DFT results

Q: What does ωB97M-V//ωB97X-D3(BJ) give for the gas-phase ligand-exchange reaction GaF$_3$ + SiH$_2$Cl$_2$ → GaHF$_2$ + SiHCl$_2$F?
A: The quantum tunnelling correction factor at 100 °C from the Eckart model for the highest transition state is 1, the quantum tunnelling correction factor at 200 °C from the Eckart model for the highest transition state is 1, the quantum tunnelling correction factor at 300 °C from the Eckart model for the highest transition state is 1 and the quantum tunnelling correction factor at 400 °C from the Eckart model for the highest transition state is 1.

Task: estimate the ωB97M-V//ωB97X-D3(BJ) result for the gas-phase abstraction GaF3 + CH3 → GaF2 + CH3F.
Answer: quantum tunnelling correction factor at 100 °C from the Eckart model for the highest transition state 1.7, quantum tunnelling correction factor at 200 °C from the Eckart model for the highest transition state 1.4, quantum tunnelling correction factor at 300 °C from the Eckart model for the highest transition state 1.3 and quantum tunnelling correction factor at 400 °C from the Eckart model for the highest transition state 1.2

Q: What does ωB97M-V//ωB97X-D3(BJ) give for the gas-phase silylation Co(CH2CHCH2)(CO)3 + Si2H6 → Co(SiH3)(CO)3 + SiH3CH2CHCH2?
A: The quantum tunnelling correction factor at 100 °C from the Eckart model for the highest transition state is 1, the quantum tunnelling correction factor at 200 °C from the Eckart model for the highest transition state is 1, the quantum tunnelling correction factor at 300 °C from the Eckart model for the highest transition state is 1 and the quantum tunnelling correction factor at 400 °C from the Eckart model for the highest transition state is 1.

Task: estimate the ωB97M-V//ωB97X-D3(BJ) result for the gas-phase abstraction Ru(C6H6)(chd) + OH → Ru(cyclo[CH2CHCHCHCHCH])(C6H6) + H2O (chd: 1,3-cyclohexadiene).
Answer: quantum tunnelling correction factor at 100 °C from the Eckart model for the highest transition state 1, quantum tunnelling correction factor at 200 °C from the Eckart model for the highest transition state 1, quantum tunnelling correction factor at 300 °C from the Eckart model for the highest transition state 1 and quantum tunnelling correction factor at 400 °C from the Eckart model for the highest transition state 1

Task: estimate the ωB97M-V//ωB97X-D3(BJ) result for the gas-phase ligand exchange VOCl3 + Si2H6 → VH(O)Cl2 + SiH3SiH2Cl.
Answer: quantum tunnelling correction factor at 100 °C from the Eckart model for the highest transition state 1.1, quantum tunnelling correction factor at 200 °C from the Eckart model for the highest transition state 1, quantum tunnelling correction factor at 300 °C from the Eckart model for the highest transition state 1 and quantum tunnelling correction factor at 400 °C from the Eckart model for the highest transition state 1

Task: estimate the ωB97M-V//ωB97X-D3(BJ) result for the gas-phase reaction MoH2Cp2 + cyclo[OSiH2OSiH2OSiH2OSiH2] → MoH(OSiH2OSiH2OSiH2OSiH3)Cp2 (second reactant: a molecular model of a siloxane ring of four Si; surface modeled: silica).
Answer: quantum tunnelling correction factor at 100 °C from the Eckart model for the highest transition state 1.1, quantum tunnelling correction factor at 200 °C from the Eckart model for the highest transition state 1.1, quantum tunnelling correction factor at 300 °C from the Eckart model for the highest transition state 1.1 and quantum tunnelling correction factor at 400 °C from the Eckart model for the highest transition state 1

Task: estimate the ωB97M-V//ωB97X-D3(BJ) result for the protolytic ligand substitution of TiBr$_4$(g) with HN(CH$_3$)$_2$(g) that produces Ti(N(CH$_3$)$_2$)Br$_3$(g) and releases HBr(g).
Answer: quantum tunnelling correction factor at 100 °C from the Eckart model for the highest transition state 1.5, quantum tunnelling correction factor at 200 °C from the Eckart model for the highest transition state 1.3, quantum tunnelling correction factor at 300 °C from the Eckart model for the highest transition state 1.2 and quantum tunnelling correction factor at 400 °C from the Eckart model for the highest transition state 1.1

Q: What does ωB97M-V//ωB97X-D3(BJ) give for the abstraction reaction ZnCl$_2$ + CH$_3$ → ZnCl + CH$_3$Cl in the gas phase?
A: The quantum tunnelling correction factor at 100 °C from the Eckart model for the highest transition state is 1.2, the quantum tunnelling correction factor at 200 °C from the Eckart model for the highest transition state is 1.1, the quantum tunnelling correction factor at 300 °C from the Eckart model for the highest transition state is 1.1 and the quantum tunnelling correction factor at 400 °C from the Eckart model for the highest transition state is 1.

Task: estimate the ωB97M-V//ωB97X-D3(BJ) result for the gas-phase ligand exchange SiCl4 + BH3 → SiHCl3 + BH2Cl.
Answer: quantum tunnelling correction factor at 100 °C from the Eckart model for the highest transition state 1, quantum tunnelling correction factor at 200 °C from the Eckart model for the highest transition state 1, quantum tunnelling correction factor at 300 °C from the Eckart model for the highest transition state 1 and quantum tunnelling correction factor at 400 °C from the Eckart model for the highest transition state 1

Task: estimate the ωB97M-V//ωB97X-D3(BJ) result for the gas-phase reaction Ti(N(CH3)2)4 + SiH(NH2)3 → TiH(N(CH3)2)3 + Si(NH2)3(N(CH3)2) (second reactant: a molecular model of a hydride on nitride; surface modeled: silicon nitride).
Answer: quantum tunnelling correction factor at 100 °C from the Eckart model for the highest transition state 1, quantum tunnelling correction factor at 200 °C from the Eckart model for the highest transition state 1, quantum tunnelling correction factor at 300 °C from the Eckart model for the highest transition state 1 and quantum tunnelling correction factor at 400 °C from the Eckart model for the highest transition state 1

Q: What does ωB97M-V//ωB97X-D3(BJ) give for the bimolecular gas-phase addition step HI + WOCl$_4$ → W(OH)Cl$_4$I?
A: The quantum tunnelling correction factor at 100 °C from the Eckart model for the highest transition state is 4, the quantum tunnelling correction factor at 200 °C from the Eckart model for the highest transition state is 2.2, the quantum tunnelling correction factor at 300 °C from the Eckart model for the highest transition state is 1.7 and the quantum tunnelling correction factor at 400 °C from the Eckart model for the highest transition state is 1.5.

Q: What does ωB97M-V//ωB97X-D3(BJ) give for the gas-phase protolysis Rh(CH2CHCH2)3 + N2H4 → Rh(CH2CHCH2)2(NH2NH) + CH3CHCH2?
A: The quantum tunnelling correction factor at 100 °C from the Eckart model for the highest transition state is 2.8, the quantum tunnelling correction factor at 200 °C from the Eckart model for the highest transition state is 1.8, the quantum tunnelling correction factor at 300 °C from the Eckart model for the highest transition state is 1.5 and the quantum tunnelling correction factor at 400 °C from the Eckart model for the highest transition state is 1.4.

Q: What does ωB97M-V//ωB97X-D3(BJ) give for the gas-phase ligand exchange Pt(MeCp)(CH3)3 + BH3 → PtH(MeCp)(CH3)2 + BH2CH3?
A: The quantum tunnelling correction factor at 100 °C from the Eckart model for the highest transition state is 1, the quantum tunnelling correction factor at 200 °C from the Eckart model for the highest transition state is 1, the quantum tunnelling correction factor at 300 °C from the Eckart model for the highest transition state is 1 and the quantum tunnelling correction factor at 400 °C from the Eckart model for the highest transition state is 1.

Task: estimate the ωB97M-V//ωB97X-D3(BJ) result for the gas-phase abstraction Rh(acac)3 + OH → Rh(CH3C(O)CHC(CH2)O)(acac)2 + H2O (acac: acetylacetonate).
Answer: quantum tunnelling correction factor at 100 °C from the Eckart model for the highest transition state 1, quantum tunnelling correction factor at 200 °C from the Eckart model for the highest transition state 1, quantum tunnelling correction factor at 300 °C from the Eckart model for the highest transition state 1 and quantum tunnelling correction factor at 400 °C from the Eckart model for the highest transition state 1

Task: estimate the ωB97M-V//ωB97X-D3(BJ) result for the gas-phase reaction Hf(CH3O)(MeCp)2(CH3) + C6H5OH → Hf(OC6H5)(MeCp)2(CH3) + CH3OH (second reactant: a molecular model of a phenolic hydroxyl; surface modeled: an oxidised carbon mask, or a resist).
Answer: quantum tunnelling correction factor at 100 °C from the Eckart model for the highest transition state 1, quantum tunnelling correction factor at 200 °C from the Eckart model for the highest transition state 1, quantum tunnelling correction factor at 300 °C from the Eckart model for the highest transition state 1 and quantum tunnelling correction factor at 400 °C from the Eckart model for the highest transition state 1

Task: estimate the ωB97M-V//ωB97X-D3(BJ) result for the gas-phase protolysis Al(CH3)3 + HCl → Al(CH3)2Cl + CH4.
Answer: quantum tunnelling correction factor at 100 °C from the Eckart model for the highest transition state 1, quantum tunnelling correction factor at 200 °C from the Eckart model for the highest transition state 1, quantum tunnelling correction factor at 300 °C from the Eckart model for the highest transition state 1 and quantum tunnelling correction factor at 400 °C from the Eckart model for the highest transition state 0.99